We ran r²SCAN on Na2LiAgAu2C6 [C2] (remark: doubtful) and found that its mean electron mass is 0.34 m_e.
We ran PBEsol on cubic niobium ruthenium boride Nb2Ru6B [Fm-3m, #225] and found that its lowest optical phonon at the zone centre (negative if imaginary) is 122.5 cm⁻¹, its electron-phonon coupling constant λ is 0.510 and its electrons' mean free path at 300 K is 6.327 nm.
When tetragonal tricopper diphosphide [P-4m2, #115] is calculated with PBEsol, the volume is 13.4 Å³/atom.
When Y4Ti4Si3Ge [I4mm] is calculated with r²SCAN, the lowest optical phonon at the zone centre (negative if imaginary) is 114.2 cm⁻¹.